- Cr₂RhN (No. 160): DFT-r2SCAN average QTAIM atomic volume of Cr 9.3 Å³, average QTAIM atomic volume of Rh 16.8 Å³, average QTAIM atomic volume of N 9.2 Å³
- CoC₄O₄·4H₂O (No. 15): r²SCAN+U+rVV10 computed minimum direct band gap 2.68 eV